Calculated properties

Y₂Mg₃Ag₂ [C2/m, monoclinic] by DFT (r2SCAN) => L* 83, a* 1, CIELAB b* 3, CIELAB chroma 3
Cu₆ZnGe [P6̄m2, hexagonal] by DFT (r2SCAN) => L* 85, a* 7, CIELAB b* 5, CIELAB chroma 9
Ca3Pd2Au4 [C2/m] by DFT (r2SCAN) => L* 76, a* 2, CIELAB b* 2, CIELAB chroma 3
Sr2MgAu [Amm2] by DFT (r2SCAN) => L* 85, a* 4, CIELAB b* 2, CIELAB chroma 4
Ag₂ZnSnTe₃S [Cm, monoclinic] by r2SCAN+rVV10 => L* 60, a* 2, CIELAB b* -3, CIELAB chroma 3
Sr3Pt4Ga4 [Immm] by DFT (r2SCAN) => L* 80, a* -2, CIELAB b* 8, CIELAB chroma 8
V₂WAl [P4/mmm, tetragonal] by DFT (r2SCAN) => L* 79, a* 0.00, CIELAB b* -1, CIELAB chroma 1
IrInSb [F4̄3m, cubic] by DFT (r2SCAN) => L* 74, a* 2, CIELAB b* 5, CIELAB chroma 6
BaCuSi [P2₁3, cubic] by DFT (r2SCAN) => L* 76, a* -3, CIELAB b* -2, CIELAB chroma 4
ZrGa₃Al₂ [Cmmm, orthorhombic] by DFT (r2SCAN) => L* 82, a* 1, CIELAB b* -4, CIELAB chroma 4
ScNi₃B₂ [Imma, orthorhombic] by DFT (r2SCAN) => L* 74, a* 4, CIELAB b* 5, CIELAB chroma 7
SrMgAl₄ [P6/mmm, hexagonal] by DFT (r2SCAN) => L* 85, a* 0.00, CIELAB b* -1, CIELAB chroma 1
Pt₅CdGe [P4/mmm, tetragonal] by DFT (r2SCAN) => L* 84, a* -3, CIELAB b* 2, CIELAB chroma 3
VNi6Sn [P4/mmm] by DFT (r2SCAN) => L* 86, a* -2, CIELAB b* 4, CIELAB chroma 4
Y₂Ni₅Zn₅ [Pmmm, orthorhombic] by DFT (r2SCAN) => L* 81, a* 0.00, CIELAB b* 2, CIELAB chroma 2
NpC [R3̄m, rhombohedral] by DFT (r2SCAN) => L* 73, a* -1, CIELAB b* 12, CIELAB chroma 12